First-principles data

NiAl (CsCl prototype), Σ3 (112)[1-10] symmetric tilt grain boundary, Ru on Ni site, 1 solute atom per 0.80 nm² by DFT-r2SCAN (remark: not checked against measurements) -> segregation energy from a substitutional site in bulk NiAl (negative if bound) (most stable site) -0.11 eV
NiAl(110)/SiO2(0001) coincidence interface (α-quartz, O-terminated), Cu on Al site, one impurity atom per 1.74 nm², near-coincidence match of 15:8 surface cells, in-plane rotation 30°, misfit accommodated by straining SiO2 2.9% and 0.8% by RPBE (remark: not checked against measurements; an idealized interface, with no sites tried inside the SiO2; the partner has distorted) -> segregation energy from a substitutional site in bulk NiAl (negative if bound) (most stable site) -0.17 eV
Cl on the Al site at the coincidence interface between NiAl(110) and Ta-terminated TaN(0001) in the WC structure, substituting on the most compressed Al site, one solute atom per 1.51 nm², matched at 13:20 surface cells, rotated by 16.1°, TaN strained by 1.5% and -0.6% by DFT-r2SCAN (remark: not checked against measurements; an idealized interface, with no sites tried inside the TaN) -> segregation energy from a substitutional site in bulk NiAl (negative if bound) -1.26 eV
Si in place of an interfacial Ni atom in the NiAl(110)/Ru(0001) coincidence cell, 1 solute per 0.93 nm², 8:15 surface unit cell match, twist angle 30°, Ru strain -0.2% and -2.2% by RPBE (remark: not checked against measurements; an idealized interface, with no sites tried inside the Ru) -> segregation energy from a substitutional site in bulk NiAl (negative if bound) (most stable site) -1.85 eV